DFT results

fcc Rn (started as R-3m) was studied in LDA, where its bulk modulus equals 7 GPa. Within PET-OMat-S (machine-learned potential), PbZnSe2 in P4/mmm is found to have a bulk modulus of 50 GPa. Within r2SCAN, CoPtAgCu in Pmm2 is found to have a bulk modulus of 167 GPa. C6At6 in #14 was studied in r2SCAN+D3(BJ), where its bulk modulus equals 18 GPa. Within PET-OMAD-S (machine-learned potential), HfTi2N2 in #71 is found to have a bulk modulus of 192 GPa. RuPt2Ni2Si5 in #99 was studied in PET-OMat-S (machine-learned potential), where its bulk modulus equals 184 GPa. Within PBEsol, CaAg6Ga2 in #123 is found to have a bulk modulus of 89 GPa. Within PBEsol, InSnBi in #107 is found to have a bulk modulus of 49 GPa. Within PBEsol, Cu8Ga in #139 is found to have a bulk modulus of 161 GPa. Within PET-OMat-S (machine-learned potential), Sc6IrCo in I4/mmm is found to have a bulk modulus of 69 GPa. Within PET-OMat-S (machine-learned potential), Mg2Ge2S3Se in #166 is found to have a bulk modulus of 65 GPa. Within MACE-MPA-0 (machine-learned potential), Ca2YSe3 in P-3m1 is found to have a bulk modulus of 56 GPa. Within r2SCAN, Rb2Ag2HfSe4 in #21 (on the lattice of Rb2Ag2HfS4) is found to have a bulk modulus of 38 GPa. Within PBEsol, PdGa in Pm-3m is found to have a bulk modulus of 162 GPa. Within HSE06, FrAg2CuS2 in #12 is found to have a bulk modulus of 13 GPa. Within PBEsol, Hf4Fe3Rh in #123 is found to have a bulk modulus of 185 GPa.